Simulation summary

formula; system; theory; remark; net Rh gain per ALD cycle at a substrate temperature of 300 °C [atoms/nm²]
thermal ALD of rhodium on the (211) surface of rhodium by sequential exposure to [Rh(η5-C5H4Et)(η4-1,3-cyclohexadiene)] and NH3; doses: 10 Pa for 2 s then 100 Pa for 10 s, with 5 s purges, chd: 1,3-cyclohexadiene; a mean-field microkinetic model on rev-vdW-DF2 (worse than guessing on published processes); "this model missed its lab check; every site acts as a step edge in the model; the precursor already loosens a ligand as it lands; the model has no sink for the precursor's carbon, so any that stays limits growth; no growth of Rh, with solid C favoured; that may be false, as this functional puts deposition too far uphill; the cycles swing, perhaps falsely, and their mean is taken"; 0.0089